Simulation summary

[ωB97M-V//ωB97X-D3(BJ)] gas-phase addition pathway from OsO4 + NH3 to OsO3(NH2)(OH) (remark: not checked against measurements): activation enthalpy at 298 K (from separated reactants, singlet path) = 124.8 kJ/mol
[ωB97M-V//PBE0-D3(BJ)] gas-phase reaction AlH2(OEt) → AlH + EtOH (remark: not checked against measurements): activation enthalpy at 298 K (one step) = 296.0 kJ/mol, Gibbs energy of activation at 298 K and 1 bar (one step) = 295 kJ/mol, Gibbs energy of activation at 500 K and 1 bar (one step) = 295 kJ/mol, Gibbs energy of activation at 700 K and 1 bar (one step) = 295 kJ/mol
[r2SCAN-D4//PBE0-D3(BJ)] the gas-phase reaction GeH3(OiPr) → GeH2 + iPrOH (remark: not checked against measurements): activation enthalpy at 298 K (one step) = 212.1 kJ/mol
[PW6B95-D3(BJ)//ωB97X-D3(BJ)] the gas-phase abstraction Sc(MeCp)3 + H → Sc(cyclo[C(CH2)CHCHCHCH])(MeCp)2 + H2 (remark: the same calculation in ωB97M-V missed its lab check on activation energies): activation enthalpy at 298 K (from separated reactants, doublet path) = 6.3 kJ/mol